Computed values

Pb4GeTe5 [I4] by PET-MAD-S 1.6 (machine-learned potential) → formation energy from the elements -0.41 eV atom⁻¹